HfZrO$_4$ (#7), Co at the Hf position, polar orthorhombic phase, Hf and Zr in alternate (001) planes, charge +1, spin 1, about C1 symmetry, nucleus: Co with 6 O at 1.85 to 1.95 Å, part of the defect and with the most spin; HSE06 hybrid DFT (remark: transition-metal guests' couplings missed their lab check; a lower, rearranged state exists; the ground state is unsure; the orbital term is left out, and may be large); isotropic ⁵⁹Co hyperfine coupling a: -77.2 MHz; axial ⁵⁹Co hyperfine coupling b (A∥ = a + 2b): -69.7 MHz